Simulation summary

Within r2SCAN meta-GGA, Ga₂CuCa₃ [#62] is found to have a 3d orbital population per Cu atom (occupied states) of 9.8, a mean energy of the filled copper 3d states measured from the Fermi level of -3.13 eV, a 4s orbital population per Ga atom (occupied states) of 1.6, a mean energy of the filled gallium 4s states measured from the Fermi level of -5.93 eV, a 4p orbital population per Ga atom (occupied states) of 3.2 and a mean energy of the filled gallium 4p states measured from the Fermi level of -1.39 eV.

HfAu9 [C2/m] was studied in r2SCAN meta-GGA, where its Hf-5d N(EF) per eV per Hf atom equals 0.92 and its Au-5d N(EF) per eV per Au atom equals 0.090.

Within r2SCAN meta-GGA, SnAgPd₂ [#225] is found to have a density of electronic states at εF of 0.36 per eV per atom.

Cu₃Ca₂Ge₅ [#72] was studied in r2SCAN meta-GGA, where its ε″ (interband, 3 eV) equals 17 and its ε″ (interband, 5 eV) equals 8.0.

Within r2SCAN meta-GGA, PtSc₂ [#189] is found to have a 3d orbital population per Sc atom (occupied states) of 1.8, a mean energy of the filled scandium 3d states measured from the Fermi level of -1.87 eV, a 5d orbital population per Pt atom (occupied states) of 8.9 and a mean energy of the filled platinum 5d states measured from the Fermi level of -3.76 eV.

Within r2SCAN+rVV10, C₃H₇NS [#19] is found to have an E_hull of 141 meV atom⁻¹, a cohesive energy per atom of 4.06 eV/atom and a crystal density of 1.29 g/cm³.

Ru₄La₃Si₁₂ [#64] was studied in r2SCAN meta-GGA, where its 5d orbital population per La atom (occupied states) equals 2.3, its mean energy of the filled lanthanum 5d states measured from the Fermi level equals -3.66 eV, its 4f orbital population per La atom (occupied states) equals 0.2, its mean energy of the filled lanthanum 4f states measured from the Fermi level equals -2.37 eV, its 4d orbital population per Ru atom (occupied states) equals 7.5 and its mean energy of the filled ruthenium 4d states measured from the Fermi level equals -2.93 eV.

cubic U₃Si was studied in r2SCAN meta-GGA, where its elastic constant C11 equals 185 GPa, its elastic constant C12 equals 118 GPa and its elastic constant C44 equals 137 GPa.

Sr3SnSe4 [Pmm2] was studied in r2SCAN + spin-orbit coupling, where its energy separation of the spin-split valence bands equals 28 meV, its k-linear spin-splitting coefficient of the valence band equals 0.64 eV Å, its CB spin splitting equals 100 meV and its SOC-induced spin-splitting parameter α (conduction band) equals 1.4 eV Å.

Within r2SCAN+U, WMnO₄ [#13] is found to have a crystal density of 7.23 g/cm³. Measurements on WMnO4 (P2/c) find a density of 7.2 g/cm³.

Li₂NbP₂O₈ [#58] was studied in r2SCAN meta-GGA, where its E_form equals -2.55 eV/atom.

AgP15 [P-1] was studied in r2SCAN+rVV10, where its 4d orbital population per Ag atom (occupied states) equals 9.8, its centroid of the occupied Ag 4d PDOS (E_VBM = 0) equals -4.13 eV, its 3p orbital population per P atom (occupied states) equals 3.3 and its centroid of the occupied P 3p PDOS (E_VBM = 0) equals -4.24 eV.

The 155Gd Mössbauer spectrum of GdCsSe₄ [#125] was studied in r2SCAN+rVV10, where its Gd isomer shift relative to the SmPd₃ source equals 0.58 mm/s, its quadrupolar coupling constant at the Gd nucleus equals 1.44 mm/s, its electric field gradient Vzz at Gd equals 3.26 ×10²¹ V/m² and its electric field gradient asymmetry η at the gadolinium nucleus equals 0.00.

NbIrAuZn [P4mm] was studied in r2SCAN meta-GGA, where its absolute value of eQV_zz/h at the zinc nucleus equals 3.61 MHz and its highest Zn NQR frequency equals 1.08 MHz.

Within r2SCAN meta-GGA, Ru₂VTa₃ [#65] (remark: metallic, and in good metals electrons carry most of the heat) is found to have a Pugh ratio (K/G) of 2.64, a P-wave velocity VP of 5.19 km s⁻¹, a shear-wave speed cs of 2.61 km s⁻¹, an average sound speed v_avg of 2.92 km s⁻¹, a Debye temperature of 349 K and a lower limit of lattice thermal conductivity of 0.93 W/(m K).

GaZn₄Ag₅ [#123] was studied in r2SCAN meta-GGA (remark: metallic, and in good metals electrons carry most of the heat), where its Pugh ratio (K/G) equals 4.39, its P-wave velocity VP equals 3.82 km s⁻¹, its shear-wave speed cs equals 1.59 km s⁻¹, its average sound speed v_avg equals 1.80 km s⁻¹, its Debye temperature equals 214 K and its lower limit of lattice thermal conductivity equals 0.62 W/(m K).

CoIr3Si2 [Pmc21] was studied in r2SCAN meta-GGA, where its calculated band gap with SOC equals 0.00 eV.

Within r2SCAN+rVV10, Ag₃TeSe₂ [#11] is found to have an elastic constant C46 of 0.5 GPa.

Within r2SCAN+U, PdNi₆O₈ [#225] is found to have a G of 89.9 GPa, a modulus of elasticity of 231 GPa, a Poisson's ratio (μ) of 0.29, a crystal density of 6.60 g/cm³, a bulk modulus B of 180 GPa and an A^U of 0.08.

UMnRbSe₃ [#63] was studied in r2SCAN+rVV10, where its average volume per atom equals 29.0 Å3/atom.

Within r2SCAN shifted to the HSE06 gap, FeSi4As4 [P1] is found to have a static refractive index n(0) of 3.80, an electronic dielectric constant of 14.4, an index of refraction at 589 nm of 4.67, a Δn (long-wavelength limit) of 0.206, an optical birefringence at 589 nm of 0.440 and a direct absorption onset at α = 1 μm⁻¹ of 1.92 eV.

Within r2SCAN+rVV10, Au₃Cs₆I₂Br [#12] is found to have a distance between the nearest cesium and gold atoms of 3.57 angstrom, a distance between the nearest cesium and bromine atoms of 3.64 angstrom and a distance between the nearest cesium and iodine atoms of 3.78 angstrom.

Within r2SCAN+rVV10 shifted to the HSE06 gap, HgNa₄As₂ [#166] is found to have a static refractive index n(0) of 2.55, an electronic dielectric constant of 6.50, an index of refraction at 589 nm of 3.10, a Δn (long-wavelength limit) of 0.873, an optical birefringence at 589 nm of 1.508 and a direct absorption onset at α = 1 μm⁻¹ of 1.85 eV.

CuYb₂Ge₄O₁₂ [#2] was studied in r2SCAN meta-GGA, where its mh* at 21° from [11̄1] equals 1.8 m0, its mh* at 15° from [101̄] equals 4.2 m0 and its effective mass of holes at 13° to the b-axis equals 28 m0.